Computed values

WHfO5 [I4mm, No. 107]
functional: LDA+U
remark: doubtful
hole mass (harmonic mean over directions): 1.575 m_e

AlLu2LaO6 [Pmn2_1, No. 31]
functional: DFT (r2SCAN)
hole mass (harmonic mean over directions): 1.466 m_e

CdS [P6_3mc, No. 186]
functional: PW91
hole mass (harmonic mean over directions): 0.314 m_e
observed: CdS (wurtzite, zincblende): hole mass 0.8 m_e (300 K)

Al2YLuO6 [R32, No. 155]
functional: DFT (PBE)
hole mass (harmonic mean over directions): 0.890 m_e

Ga2Al3BN6 [P3m1]
functional: DFT (PBE)
hole mass (harmonic mean over directions): 0.783 m_e

SnSeS [P3m1, No. 156]
functional: vdW-DF2
remark: doubtful: the gap is so narrow that the bands may be inverted
hole mass (harmonic mean over directions): 1.042 m_e

InCl3, sheet, on the lattice of InBr3
functional: DFT (PBE)
remark: doubtful
hole mass (harmonic mean over directions): 5.885 m_e

SnPb2O3 [P2_1/m, No. 11], uniaxial strain ∥ [100]: -3.6%, transverse dimensions constant
functional: rev-vdW-DF2
hole mass (harmonic mean over directions): 1.287 m_e
energy relative to the unstrained cell: 2.814 meV/atom
uniaxial stress, positive in tension: -1.006 GPa

LaGaBi2O6 [R3]
functional: DFT (PBE)
remark: doubtful
hole mass (harmonic mean over directions): 1.519 m_e

AlYInN3 [P2_1, No. 4]
functional: RPBE
remark: doubtful
hole mass (harmonic mean over directions): 1.947 m_e

ZrAl2CaO6 [R32, No. 155]
functional: DFT (PBEsol)
hole mass (harmonic mean over directions): 0.974 m_e

HfZrO4 [Pc], -1.5% biaxial strain in the (001) plane
functional: WC
hole mass (harmonic mean over directions): 2.021 m_e

InScY2N4 [R3m, No. 160], biaxially strained by +2.4% in the (11-20) plane, cell otherwise fixed
functional: DFT (PBEsol)
hole mass (harmonic mean over directions): 0.437 m_e
energy relative to the unstrained cell: 18.82 meV/atom
mean in-plane stress, positive in tension: 9.304 GPa

MoW2O9 [Cmmm, No. 65], under +2.25% shear between [100] and [010]
functional: DFT (PBE)
remark: doubtful: the gap is so narrow that the bands may be inverted
hole mass (harmonic mean over directions): 1.757 m_e

beta-TaNO, uniaxial strain ∥ [001]: -2.4%
functional: DFT (PBE)
remark: doubtful
hole mass (harmonic mean over directions): 1.202 m_e

Hf2SSe3, sheet
functional: DFT (PBEsol)
hole mass (harmonic mean over directions): 0.189 m_e

AlGa2As3 [Cm, No. 8]
functional: DFT (PBEsol)
hole mass (harmonic mean over directions): 0.118 m_e

cubic perovskite TiBaO3, +2.4% (001) biaxial strain
functional: PW91
remark: doubtful
hole mass (harmonic mean over directions): 1.216 m_e

InAl3P2As2 [R3m], at 1 GPa
functional: DFT (PBEsol)
hole mass (harmonic mean over directions): 0.270 m_e

GeS, freestanding sheet
functional: DFT (PBE)
remark: doubtful
hole mass (harmonic mean over directions): 0.378 m_e

SnTiPb2O6 [I4mm, No. 107]
functional: mBJ
hole mass (harmonic mean over directions): 0.731 m_e

SnPbF2I2 [P4mm, No. 99]
functional: DFT (LDA)
hole mass (harmonic mean over directions): 0.718 m_e

ZnCd2F6 [Immm, No. 71]
functional: DFT (PBEsol)
remark: doubtful
hole mass (harmonic mean over directions): 3.276 m_e

Ga2ScYN4 [P2/m, No. 10]
functional: DFT (PBE)
hole mass (harmonic mean over directions): 0.637 m_e